DFT results

RPBE + transition-state theory with r2SCAN vibrations predicts that Ru2Si (Pnma, orthorhombic) (0.2 at.% excess Si) (remark: the same calculation in r2SCAN missed its lab check on diffusion in compounds; a lower path may exist) has an activation energy for net-transport (non-tracer) diffusion of Ru along the c axis at 300 °C of 2.16 eV, a log₁₀ of the c-axis Ru diffusivity for net mass transport (not the tracer diffusivity) in cm²/s at 100 °C of -33.8, a log₁₀ of the c-axis Ru diffusivity for net mass transport (not the tracer diffusivity) in cm²/s at 300 °C of -23.5 and a log₁₀ of the c-axis Ru diffusivity for net mass transport (not the tracer diffusivity) in cm²/s at 400 °C of -20.7.